Calculated properties

| compound | space group | functional | optical reflectivity R at 450 nm [%] | optical reflectivity R at 550 nm [%] | optical reflectivity R at 633 nm [%] | optical reflectivity R at 650 nm [%] |
|---|---|---|---|---|---|---|
| Al2Pt7Ba3 | No. 166 | DFT (r2SCAN) | 51 | 55 | 56 | 56 |
| Y2PdPt3Ge4 | P-4m2 | DFT (r2SCAN) | 40 | 45 | 56 | 56 |
| PtNi5Sc6 | No. 65 | DFT (r2SCAN) | 35 | 32 | 41 | 44 |
| InTiS2 | P3m1 | r2SCAN+rVV10 | 43 | 49 | 51 | 51 |